With r²SCAN, we obtain for orthorhombic AuHf$_{23}$N$_{12}$ (space group Pmm2) a density ρ of 13.36 g cm⁻³, a formation energy ΔE$_{cp}$ relative to the most competing phases of 145 meV atom⁻¹, a cohesive energy of 7.01 eV/atom and a N(E$_F$) of 0.32 per eV per atom.
With PBEsol, we obtain for BaIrAgH6 (space group F-43m) a density ρ of 7.03 g cm⁻³.
With r²SCAN, we obtain for orthorhombic Dy$_3$Ir$_3$Ga$_8$ (space group Immm) a density ρ of 10.79 g cm⁻³, a formation energy ΔE$_{cp}$ relative to the most competing phases of 57 meV atom⁻¹ and a N(E$_F$) of 0.43 per eV per atom.
With r²SCAN+rVV10, we obtain for orthorhombic silver thioarsenate (space group Pmn2$_1$) a density ρ of 5.01 g cm⁻³, a formation energy ΔE$_{cp}$ relative to the most competing phases of 11 meV atom⁻¹ and a cohesive energy of 3.23 eV/atom.
Calculations on high-temperature barium germanate with r²SCAN yield a density ρ of 5.02 g cm⁻³, a formation energy ΔE$_{cp}$ relative to the most competing phases of 15 meV atom⁻¹ and a cohesive energy of 5.37 eV/atom. Measurements on BaGeO3 (hexagonal) find a density of 4.73 g/cm³.
With r²SCAN, we obtain for orthorhombic ZnInAlO$_4$ (space group Imma) a density ρ of 5.82 g cm⁻³, a formation energy ΔE$_{cp}$ relative to the most competing phases of 88 meV atom⁻¹ and a cohesive energy of 4.94 eV/atom.
With r²SCAN+rVV10, we obtain for tetragonal Zr$_3$Si$_2$ (space group P4/mbm) a density ρ of 5.89 g cm⁻³, a cohesive energy of 6.46 eV/atom and a N(E$_F$) of 0.763 per eV per atom. Experimentally, it has a density of 5.9 g/cm³ (tetragonal, theoretical density).
With r²SCAN, we obtain for triclinic Bi$_{16}$Ti$_{15}$RuO$_{56}$ (space group P-1) a density ρ of 7.46 g cm⁻³, a formation energy ΔE$_{cp}$ relative to the most competing phases of 40 meV atom⁻¹ and a cohesive energy of 5.41 eV/atom.